Simulation summary

We ran ωB97X-D3(BJ) on the gas-phase abstraction pathway from RuOF4 + GeH3 to RuOF3 + GeH3F and found that its S(products) − S(reactants) at 298 K and 1 bar is 35.2 J/(mol K) and its ΔZPE of reaction is 2.7 kJ/mol. We ran ωB97X-D3(BJ) on the vapor-phase conversion of HfI4 and BCl3 into HfClI3 and BCl2I by exchange of ligands and found that its S(products) − S(reactants) at 298 K and 1 bar is 27.9 J/(mol K) and its ΔZPE of reaction is -0.8 kJ/mol. When the protolysis reaction InF3(g) + HN(CH3)2(g) → In(N(CH3)2)F2(g) + HF(g) is calculated with ωB97X-D3(BJ), the S(products) − S(reactants) at 298 K and 1 bar is -14.0 J/(mol K) and the ΔZPE of reaction is -9.0 kJ/mol. When the gas-phase ligand exchange ZrHCl3 + AlH3 → ZrH2Cl2 + AlH2Cl is calculated with ωB97X-D3(BJ), the S(products) − S(reactants) at 298 K and 1 bar is 17.9 J/(mol K) and the ΔZPE of reaction is 1.1 kJ/mol. When the gas-phase insertion Ru(CH3)Cp(CO)2 + SiCl2 → Ru(SiCl2CH3)Cp(CO)2 is calculated with ωB97X-D3(BJ), the S(products) − S(reactants) at 298 K and 1 bar is -188.6 J/(mol K) and the ΔZPE of reaction is 7.6 kJ/mol. We ran ωB97X-D3(BJ) on the gas-phase conversion of Zr(CH3O)Cl3 to Zr(CH3O)2Cl2 via protonolysis by CH3OH with release of HCl and found that its S(products) − S(reactants) at 298 K and 1 bar is -8.9 J/(mol K) and its ΔZPE of reaction is -11.2 kJ/mol. We ran ωB97X-D3(BJ) on the gas-phase abstraction SiH(N(CH3)2)3 + F → Si(N(CH3)2)3 + HF and found that its S(products) − S(reactants) at 298 K and 1 bar is 35.4 J/(mol K) and its ΔZPE of reaction is -1.1 kJ/mol. When the vapor-phase conversion of GeCl3CH3 and Al(CH3)3 into GeCl2(CH3)2 and Al(CH3)2Cl by exchange of ligands is calculated with ωB97X-D3(BJ), the S(products) − S(reactants) at 298 K and 1 bar is 6.7 J/(mol K) and the ΔZPE of reaction is 5.1 kJ/mol.